hybrid DFT (HSE06) run on Mg3ReH7 (P63/mmc, #194) finished: optical dielectric constant = 4.49, optical refractive index = 2.12, birefringence Δn = 0.063, normal-incidence reflectance below the band gap = 0.129, electronic polarizability αe = 13.6 Å³ per formula unit
r²SCAN and r²SCAN+rVV10 run on LaGaSe2 (Cm, #8) finished: optical dielectric constant = 11.5, ionic part of the relative permittivity = 10.5, optical refractive index = 3.40, birefringence Δn = 0.341, normal-incidence reflectance below the band gap = 0.297, electronic polarizability αe = 18.4 Å³ per formula unit
hybrid DFT (HSE06) run on wurtzite-stannite Cu2MgSiS4 finished: optical dielectric constant = 5.46, optical refractive index = 2.34, birefringence Δn = 0.066, normal-incidence reflectance below the band gap = 0.161, electronic polarizability αe = 21.3 Å³ per formula unit
hybrid DFT (HSE06) run on In4As3P (P-43m, #215) finished: optical dielectric constant = 11.0, optical refractive index = 3.31, birefringence Δn = 0.000, normal-incidence reflectance below the band gap = 0.288, electronic polarizability αe = 40.3 Å³ per formula unit
hybrid DFT (HSE06) run on Na2Ti3O7 (sodium trititanate) (P21/m, #11) finished: optical dielectric constant = 3.86, optical refractive index = 1.97, birefringence Δn = 0.225, normal-incidence reflectance below the band gap = 0.106, electronic polarizability αe = 16.9 Å³ per formula unit
hybrid DFT (HSE06) run on MnBr2 (manganese(II) bromide) (P-3m1, #164) finished: optical dielectric constant = 3.68, optical refractive index = 1.92, birefringence Δn = 0.154, normal-incidence reflectance below the band gap = 0.099, electronic polarizability αe = 9.07 Å³ per formula unit
hybrid DFT (HSE06) run on CrTiVO6 (P42nm, #102) finished: optical dielectric constant = 7.39, optical refractive index = 2.72, birefringence Δn = 0.190, normal-incidence reflectance below the band gap = 0.214, electronic polarizability αe = 14.6 Å³ per formula unit
hybrid DFT (HSE06) run on LaTeF (P63/mmc) finished: optical dielectric constant = 6.67, optical refractive index = 2.58, birefringence Δn = 0.133, normal-incidence reflectance below the band gap = 0.195, electronic polarizability αe = 11.4 Å³ per formula unit
hybrid DFT (HSE06) run on CaNi(CO3)2 (R-3) finished: optical dielectric constant = 2.90, optical refractive index = 1.70, birefringence Δn = 0.207, normal-incidence reflectance below the band gap = 0.068, electronic polarizability αe = 9.76 Å³ per formula unit
r²SCAN+U and HSE06 run on SrV(PO4)2 (C2/m, #12) finished: optical dielectric constant = 3.29, ionic part of the relative permittivity = 15.2, optical refractive index = 1.81, birefringence Δn = 0.146, normal-incidence reflectance below the band gap = 0.084, electronic polarizability αe = 15.7 Å³ per formula unit
hybrid DFT (HSE06) run on SrCa3Mn2O8 (P4mm, #99) finished: optical dielectric constant = 4.95, optical refractive index = 2.22, birefringence Δn = 0.046, normal-incidence reflectance below the band gap = 0.144, electronic polarizability αe = 22.5 Å³ per formula unit
r²SCAN and HSE06 run on Cs2Cu3ZrF12 (R-3m, #166) finished: optical dielectric constant = 2.20, ionic part of the relative permittivity = 9.08, optical refractive index = 1.48, birefringence Δn = 0.046, normal-incidence reflectance below the band gap = 0.038, electronic polarizability αe = 20.6 Å³ per formula unit